Computed values

* pristine am-InGaZnO4 surface, surface In atom (bonded to 4 O, and to N of the adsorbate; 1.1 Å below the adsorbate-free surface's top heavy atom) beside intact adsorbed Hf(NMe2)4, coverage 0.86 × 10¹⁴ cm⁻²: HSE06 ΔSCF on r²SCAN+rVV10 geometries (remark: its lab check passed, but had no case like this; one small patch, and a learned potential made the glass; partly dissociated, with a bond stretched by over 18%) In 3d5/2 binding energy shift relative to the substrate peak -0.20 eV